At the r²SCAN on r²SCAN+rVV10 geometries level, a Cl atom (in Cl2OV; bonded to V; one of 2 alike) of the adsorbed product of the step O-H* + VOCl3 → O-VOCl2* + HCl on (101) face of alpha-cristobalite SiO$_{2}$ carrying 4.9 hydroxyls per square nanometre as single silanols (coverage 0.61 per nm²) (remark: the product may have lower forms) shows a ground-state partial charge on Cl from Bader analysis of -0.44 e, a Bader charge on Cl in the core-hole state, including the charge of the hole of 0.15 e and a number of electrons gained by the adsorbate on core-hole formation from Bader analysis, which overestimates the charge transfer of 0.21.

At the r²SCAN on r²SCAN+rVV10 geometries level, a Cl atom (in Cl4Mo; bonded to Mo, and to 3 Mo of the surface) of reacted MoCl5 (split into Cl4Mo (on Mo and O) and Cl (on Mo)) on Mo(110), with half a layer of O in threefold hollows (2×1) (coverage 0.89 per nm²) (remark: other products may be lower) shows a ground-state partial charge on Cl from Bader analysis of -0.59 e, a Bader charge on Cl in the core-hole state, including the charge of the hole of -0.05 e and a number of electrons gained by the adsorbate on core-hole formation from Bader analysis, which overestimates the charge transfer of 0.61.

According to r²SCAN on r²SCAN+rVV10 geometries, a Cl atom (in BCl; bonded to B) of reacted BCl3 (split into BCl (on O) and 2 × Cl (on Zn)) on (0001)-oriented wurtzite-phase ZnO, surface-hydroxylated to 5.6 bridging OH groups/nm² (coverage 0.92 per nm²) (remark: the slab has an unscreened polarization field; other products may be lower) has a ground-state partial charge on Cl from Bader analysis of -0.74 e, a Bader charge on Cl in the core-hole state, including the charge of the hole of 0.06 e and a number of electrons gained by the adsorbate on core-hole formation from Bader analysis, which overestimates the charge transfer of 0.25.

According to r²SCAN on r²SCAN+rVV10 geometries, a Cl atom (in Cl2HMoO; bonded to Mo; one of 2 alike) of reacted MoO2Cl2 (split into Cl2HMoO (with H from the slab, on Ge) and O (on Si)) on (2×1)-reconstructed Si$_{0.5}$Ge$_{0.5}$(100) with each dimer atom capped by a single H (coverage 0.82 per nm²) (remark: one random arrangement of the alloy; other products may be lower; less sure, as electrons probably drifted into a level that the hole pulls down) has a Bader charge on Cl in the core-hole state, including the charge of the hole of 0.10 e and a number of electrons gained by the adsorbate on core-hole formation from Bader analysis, which overestimates the charge transfer of 0.44.

According to r2SCAN, Cl hopping between interstitial positions in TaN (tantalum nitride) (#189) (at rest Cl takes a site of N and pushes that atom out, at the highest saddle for diffusion in three dimensions, Cl next to 4 Ta and 6 N, host N displaced off the lattice sites) has a Cl Bader charge of -0.66 e and a Bader atomic volume of chlorine of 12.0 Å³.

At the r²SCAN on r²SCAN+rVV10 geometries level, a Cl atom (bonded to Si, and to Hf of the surface; Cl-Si 2.14 Å, Cl-surface Hf 2.99 Å) of intact adsorbed SiCl4 on HfO$_{2}$(-111) (monoclinic, hydroxylated, 2.3 terminal OH nm⁻² + 2.3 bridging OH nm⁻²) (coverage 0.76 per nm²) (remark: at best metastable, as a reacted form is lower) shows a ground-state partial charge on Cl from Bader analysis of -0.72 e, a Bader charge on Cl in the core-hole state, including the charge of the hole of -0.01 e and a number of electrons gained by the adsorbate on core-hole formation from Bader analysis, which overestimates the charge transfer of 0.15.

According to r²SCAN on r²SCAN+rVV10 geometries, a Cl atom (in Cl3H2NTa; bonded to Ta; one of 3 alike) of the adsorbed product of the step N-TaCl4* + NH3 → N-TaCl3(NH2)* + HCl (earlier: TaCl5 binds at N-H and loses Cl as HCl) on β-Si$_{3}$N$_{4}$ (0001) facet functionalized with NH$_{2}$ at 6.0/nm² and NH at 6.0/nm² (coverage 0.67 per nm²) (remark: the product may have lower forms) has a ground-state partial charge on Cl from Bader analysis of -0.65 e, a Bader charge on Cl in the core-hole state, including the charge of the hole of 0.05 e, a number of electrons gained by the adsorbate on core-hole formation from Bader analysis, which overestimates the charge transfer of 0.20 and a peak-to-peak variation of the initial-state chlorine 2p3/2 shift among like atoms of 0.07 eV.

At the r²SCAN on r²SCAN+rVV10 geometries level, a Cl atom (bonded to Ga of the surface) of reacted SiH2Cl2 (split into ClH2Si (on O) and Cl (on Ga)) on amorphous InGaZnO$_{4}$ with 6.9 OH groups/nm² (coverage 0.86 per nm²) (remark: one small patch, and a learned potential made the glass; the surface is metastable, as it has a lower form; other products may be lower) shows a ground-state partial charge on Cl from Bader analysis of -0.63 e, a Bader charge on Cl in the core-hole state, including the charge of the hole of 0.11 e and a number of electrons gained by the adsorbate on core-hole formation from Bader analysis, which overestimates the charge transfer of 0.24.